Simulation summary

| Formula | Symmetry | System | Method | Remark | Result |
|---|---|---|---|---|---|
| PdNi2B | Cmcm, #63 | - | r2SCAN | - | theoretical E_gap 0.00 eV |
| CdPb3SSe3 | Imm2 | Imm2 order with 50% unlike pairs | MS2 | doubtful: it includes the strain energy of another functional's geometry | enthalpy of formation -0.48 eV/atom |
| Sr2BiI | R-3m, #166 | - | HSE06 | - | me* 0.19 m0 |
| RuNi5 | Amm2, #38 | +2.4% biaxial strain parallel to (010) | PBEsol | - | magnetic moment per atom 0.58 μB/atom |